Computed values

[harmonic transition-state theory on optB88-vdW//rev-vdW-DF2] reaction Al(N(CH3)2)2(Me-amd)* → Al(N(CH3)2)2* + Me-amd* on Al/Cu-terminated θ-CuAl2(101), Me-amd: N,N'-dimethylacetamidinate (remark: the same calculation in rev-vdW-DF2 missed its lab check on barriers; the surface itself rearranges): 200 °C forward rate constant, log10(k/s⁻¹) = 8.2, 300 °C forward rate constant, log10(k/s⁻¹) = 9.3, 400 °C forward rate constant, log10(k/s⁻¹) = 10.1, log10 of the site-normalized backward rate constant in s⁻¹ at unit coverages, 300 °C = 10.6, log10 of the fraction of gas-phase collisions with the surface that lead to reaction at 300 °C = 0.0
[PBEsol on HSE06 geometries] theta-Al2O3, N incorporated on the O sublattice neighboring H in an interstitial position, charge -1, spin 1/2, on the O site with 3 Al at a mean 1.83 Å, about Cs symmetry, nucleus: O with 4 Al at 1.84 to 2.00 Å, 2.38 Å from the atom with the most spin, mean of 2 alike (remark: this charge is never the stable one): ¹⁷O hyperfine coupling (Axx + Ayy + Azz)/3 = -57.8 MHz, anisotropic ¹⁷O hyperfine coupling constant b (A∥ = a + 2b) = -3.15 MHz, ¹⁷O CQ = -0.81 MHz, site spin magnetisation (Voronoi-cell integration) = 0.029 electrons